{"formula": "AuCu3-type YbIn3", "xc": "WC", "density of states within about 0.2 eV of the Fermi level [states/eV per atom]": 0.579, "mean Fermi velocity [10⁵ m/s]": 6.162}
{"formula": "YNbSn", "sg": "P4/nmm", "xc": "DFT (PBEsol)", "density of states within about 0.2 eV of the Fermi level [states/eV per atom]": 1.085}
{"formula": "(100) Ca6AuAg surface", "sg": "I4/mmm", "case": "5.2 Å film", "xc": "optB88-vdW", "density of states within about 0.2 eV of the Fermi level [states/eV per atom]": 0.979}
{"formula": "(10-10) La3PdGa3Ge2 surface", "sg": "P-62m", "case": "12.5 Å film", "xc": "r2SCAN+SOC", "density of states within about 0.2 eV of the Fermi level [states/eV per atom]": 0.494}
{"formula": "(10-10) La4AuAg2Ga surface", "sg": "R-3m", "case": "6.1 Å film", "xc": "DFT (r2SCAN)", "density of states within about 0.2 eV of the Fermi level [states/eV per atom]": 0.744}
{"formula": "(10-10) Hf2GaN surface", "sg": "P63/mmc", "case": "8.3 Å film", "xc": "DFT (r2SCAN)", "density of states within about 0.2 eV of the Fermi level [states/eV per atom]": 0.473}
{"formula": "Gd2Tl", "sg": "P63/mmc", "case": "(11-20) surface, 5.4 Å film", "xc": "HISS", "density of states within about 0.2 eV of the Fermi level [states/eV per atom]": 0.547, "spin polarisation near the Fermi level [%]": -2.04}
{"formula": "(110) Pt4Pd4Zn surface", "sg": "I4/mmm", "case": "11.6 Å film", "xc": "vdW-DF2", "density of states within about 0.2 eV of the Fermi level [states/eV per atom]": 1.200}
{"formula": "AlB7N4P4", "sg": "Cm", "case": "two-dimensional structure, 1 layer", "xc": "HSE06+D3(BJ)", "density of states within about 0.2 eV of the Fermi level [states/eV per atom]": 0.041}
{"formula": "ZrCl", "sg": "P-3m1", "xc": "HSE03", "density of states within about 0.2 eV of the Fermi level [states/eV per atom]": 0.510, "mean Fermi velocity [10⁵ m/s]": 2.671}
{"formula": "(100) Ti2Pd3 surface", "sg": "Cmcm", "case": "7.0 Å film", "xc": "vdW-DF2", "density of states within about 0.2 eV of the Fermi level [states/eV per atom]": 1.367}
{"formula": "NbPd2", "sg": "I4/mmm", "case": "(100) surface, 5.0 Å film", "xc": "mBEEF", "density of states within about 0.2 eV of the Fermi level [states/eV per atom]": 0.609}
{"formula": "(110) Ti3Ni5 surface", "sg": "P4/mmm", "case": "4.3 Å film", "xc": "DFT (r2SCAN)", "density of states within about 0.2 eV of the Fermi level [states/eV per atom]": 0.916}
{"formula": "(110) Y8Al surface", "sg": "I4/mmm", "case": "7.4 Å film", "xc": "DFT (PBEsol)", "density of states within about 0.2 eV of the Fermi level [states/eV per atom]": 1.790}
{"formula": "Pt4Cu5Al", "sg": "P-1", "xc": "DFT (r2SCAN)", "density of states within about 0.2 eV of the Fermi level [states/eV per atom]": 0.318}
{"formula": "BaGa2Al4", "sg": "Cmmm", "xc": "DFT (r2SCAN)", "remark": "doubtful", "density of states within about 0.2 eV of the Fermi level [states/eV per atom]": 0.282}